First-principles data

HSE predicts that Co₅Cr₃O₁₆ (Cm) has a calculated least direct gap of 0.79 eV.
HSE predicts that SrLu₂O₄ (Cmcm) has a calculated least direct gap of 4.81 eV, a calculated band gap with spin-orbit coupling of 4.68 eV and a calculated least direct gap with spin-orbit coupling of 4.79 eV.